Simulation summary

r2SCAN ΔSCF gives the C–C complex (C$_{\mathrm{O}}$–C$_{\mathrm{Al}}$) in alpha-Al$_{2}$O$_{3}$ (charge -1, atom: C with 1 C at 1.32 Å and 2 O at 1.43 to 1.46 Å, part of the defect) (remark: such values missed their lab check) a C 1s initial-state CLS vs. C_Al (q = +1) of -4.46 eV.

r2SCAN ΔSCF on r2SCAN+rVV10 geometries predicts that a C atom (in C8H20N2Si; bonded to 3 H and C; C-C 1.53 Å; one of 3 alike) of reacted SiH2(NHtBu)2 (split into C8H21N2Si (on Ru) and H (on Ru)) on bare Ru(0001) slab (coverage = 0.63/nm2) (remark: not checked against measurements; other products may be lower) has an initial-state part of the C 1s shift (relative to C bonded to 3 H and C in gaseous SiH2(NHtBu)2, after adding the adsorbate-free surface's work function) of 1.16 eV.